| Compound | Symmetry | System | Theory | Density of states within about 0.4 eV of the Fermi energy [states/eV per atom] |
|---|---|---|---|---|
| Ge1 Pt2 Y1 | Pnma | Al incorporated on the Ge sublattice (Al_Ge), on 1 of 8 sublattice sites | r²SCAN+SOC | 0.333 |